sinoite (disilicon dinitride oxide), Cr_Si center, charge +1, spin 1/2, about C1 symmetry by HSE06 -> net spin magnetization summed over all Cr sites 1.12 electrons, net spin magnetization summed over all N sites -0.17 electrons, net spin magnetization summed over all O sites 0.01 electrons, net spin magnetization summed over all Si sites 0.04 electrons
anatase titania, Cr_Ti center, charge -1, spin 3/2, about D2d symmetry by r2SCAN on HSE06 geometries -> net spin magnetization summed over all Cr sites 2.72 electrons, net spin magnetization summed over all O sites 0.13 electrons, net spin magnetization summed over all Ti sites 0.15 electrons
germanium (Ge), Cr_Ge center, at the measured lattice, charge -1, spin 3/2, about C3v symmetry by PBEsol on HSE06 geometries (remark: may be spin-contaminated; sensitive to the k-mesh) -> net spin magnetization summed over all Cr sites 3.21 electrons, net spin magnetization summed over all Ge sites -0.21 electrons